| crystal | symmetry | system | theory | remark | result |
|---|---|---|---|---|---|
| Ga3AlSb2P2 | Cmm2 | - | mBJ | - | hole eff. mass (directional harmonic avg.) 0.211 m₀ |
| ordered BeS₀.₅Se₀.₅ | P4̄m2 | at a pressure of 4.5 GPa | PBEsol | without LO-TO splitting | highest phonon wavenumber at q = 0 (without LO–TO splitting) 663 cm-1 |
| Mg₃Au₂In | P4/mmm | - | PBEsol | - | cell volume per atom 19.0 Å³/atom |
| NaYIn₂Cl₆ | R3 | - | rev-vdW-DF2 | doubtful | hole eff. mass (directional harmonic avg.) 1.763 m₀ |